hybrid DFT (HSE06) gives the (10-10) surface of TiNb2Mo4Al (R-3m) (5.2 Å film) a calculated E_g of 0.00 eV.
WC predicts that triclinic Re-W-Cr compound ReWCr₁₀ (P1̄) has a calculated E_g of 0.00 eV.
DFT (r2SCAN) predicts that ScSbO4 (P21/c) has a calculated E_g of 3.00 eV.
DFT (r2SCAN) predicts that a (112̄0) slab of rhombohedral Na₄AgCl₅ (sodium silver chloride) (R3̄m) (5.9 Å slab) has a calculated E_g of 3.20 eV.